Simulation summary

| Compound | Case | Functional | r_min(Cd–O), charge state q = +1 [Å] | Cadmium displacement from the lattice site in the +1 charge state [Å] | r_min(Cd–O), charge state q = 0 [Å] | Cadmium displacement from the lattice site in the 0 charge state [Å] | r_min(Cd–O), charge state q = -1 [Å] | Cadmium displacement from the lattice site in the -1 charge state [Å] |
|---|---|---|---|---|---|---|---|---|
| magnesium aluminum oxide spinel | Cd_Al | HSE | 2.10 | 0.00 | 2.12 | 0.00 | 2.19 | 0.00 |